First-principles data

Formula & Space group & Method & Highest zone-centre vibration of the computed cell [cm⁻¹] & Energy of mixing from Cs3P2Cl9 and Cs3P2Br9 in the P-3m1 structure [meV/atom] \\
\hline
Cs$_3$P$_2$BrCl$_8$ & C2/m, No. 12 & SevenNet-0 (machine-learned potential) & 411.1 & -6.024 \\